Computed values

Compound	Symmetry	System	Functional	Remark	Result
a-SiO2 surface, OH coverage 4.1 nm⁻²	-	reaction (O)2HfCl2* + H2O → (O)2HfCl(OH)* + HCl (co-reactant's ligand exchange; following O-H* + HfCl4 → O-HfCl3* + HCl and then O-H* + O-HfCl3* → (O)2HfCl2* + HCl; the grafted Hf is bonded to two O and one OH of the surface), 1.45 nm² supercell	ωB97M-V//r2SCAN+rVV10	r2SCAN+rVV10 missed its lab check on barriers; no saddle was found; one patch of a glass that a learned potential made	E_a (relative to the adsorbed state) 1.47 eV
gas-phase electron-impact dissociative ionization Rh(OH) + e⁻ → OH⁺ + Rh + 2e⁻	-	-	r2SCAN-D4//ωB97X-D3(BJ)	not checked against measurements; a ground state's spin is unsure; an atom's spin-orbit lowering may be too small	thermodynamic threshold energy at 0 K 16.05 eV
TaB2	P6/mmm	aluminum diffusion via vacancies, on the Ta sublattice, in a pair with one Ta vacancy	optB86b-vdW on r2SCAN geometries	not checked against measurements	solute–vacancy binding energy (positive = attractive) 0.02 eV
AuAl2	Fm-3m	F at a vacancy trap on the Au sublattice	RPBE on rescaled r2SCAN geometries	not checked against measurements	log10 of the vacancy concentration per host atom required to trap 50% of the F at 100 °C -21.9; log10 of the vacancy concentration per host atom required to trap 50% of the F at 400 °C -12.2; log10 of the vacancy concentration per host atom required to trap 50% of the F at 800 °C -7.7
Ru2Al3	I4/mmm	Co on Al's site, the 4e Al site	RPBE + defect scattering theory	not checked against measurements; the functionals differ widely	direction-averaged residual resistivity per atomic percent in the dilute limit 34.9 μΩ cm per at.%
Rh	Fm-3m	Mo solute	optB86b-vdW on r2SCAN geometries	the same calculation in r2SCAN missed its lab check on differences between solutes; this route is in doubt	Q_vac (equilibrium, from the most stable site) 4.09 eV
breakup of the free negative ion AlF2I⁻ into AlFI and F⁻ fragments	-	-	ωB97M-V//ωB97X-D3(BJ)	not checked against measurements	dissociation energy at 0 K 4.40 eV
I-for-N substitution in a suspended h-BN monolayer	-	-	HSE06	such sites, shapes and spins missed their lab check	total spin magnetisation (q = 0) 0.0 μ_B; shortest I–B bond length, charge state 0 2.23 angstrom; Q_B(I) at q = 0 -0.39 e; total spin magnetisation (q = -1) 1 μ_B; shortest I–B bond length, charge state -1 2.36 angstrom; Q_B(I) at q = -1 -0.54 e
Ni	Fm-3m	F at a vacancy trap site, ferromagnetic state, vacancies in thermal equilibrium, HF and H2 partial pressures both 1 bar, provided no compound forms	r2SCAN on rescaled RPBE geometries	not checked against measurements; this functional tends to overestimate metals' moments	log10 of the fluorine solubility (atoms per host atom) at 100 °C -43.2; log10 of the fluorine solubility (atoms per host atom) at 400 °C -25.1; log10 of the fluorine solubility (atoms per host atom) at 800 °C -16.6
gaseous TaCl4(NEt2)	-	name: tetrachloro(diethylamido)tantalum	ωB97M-V without VV10//ωB97X-D3(BJ)	-	μ 4.96 D
diamond cubic Si	Fd-3m	Sc on Si's site, net spin 1 μB at charge 0 and 0 μB at charge -1	DD-r2SCAN	from an extrapolated curve; such barriers missed their lab check, and real ones can be far lower	hole capture barrier E_b (classical, CCD, initial charge state q = -1) 0.03 eV; Marcus-theory energy barrier to hole capture, initial charge -1 0.02 eV
gas-phase dissociative ionization e⁻ + Me2O → OCH3⁺ (rearranged) + CH3 + 2 e⁻	-	parent molecule: dimethyl ether	ωB97M-V//ωB97X-D3(BJ)	-	thermodynamic threshold energy at 0 K 10.66 eV